Computed values

## orthorhombic FePdF5 (Pnna)
DFT-r2SCAN results
volume per atom: 13 Å³/atom

## monoclinic Na2RuOsO6 (P21/c)
DFT-r2SCAN results
ρ: 6.72 g/cc
E_hull (compound itself excluded from the hull): 11 meV atom⁻¹
crystal binding energy relative to isolated atoms: 4.76 eV/atom
electronic DOS g(E_F): 0.01 per eV per atom

## tetragonal BaPdF4 (I4/mcm)
r²SCAN+rVV10 results
magnetic moment per atom: 0.0 μB/atom

## orthorhombic Rb2Pt3Se4 (Fmmm)
HSEsol results
volume per atom: 27 Å³/atom

## orthorhombic Mn3O4 (Pbam)
DFT-r2SCAN results
ρ: 5.41 g/cc
E_hull (compound itself excluded from the hull): 79 meV atom⁻¹
crystal binding energy relative to isolated atoms: 5.01 eV/atom
experiment: Mn3O4 (I41/amd): cohesive energy = 3226.6 kJ/mol (enthalpy of atomisation at 298 K); Mn3O4 (hausmannite (alpha), I41/amd): density = 4.84 g/cm³

## CsGeBr2Cl (P3m1)
r²SCAN+rVV10 results
formation energy: -1.4 eV/atom

## monoclinic TlEuCu2O4 (P2/m)
DFT-r2SCAN results
volume per atom: 16 Å³/atom

## monoclinic Sr2ScOsO6 (P21/m)
DFT-r2SCAN results
ρ: 6.58 g/cc
crystal binding energy relative to isolated atoms: 6.03 eV/atom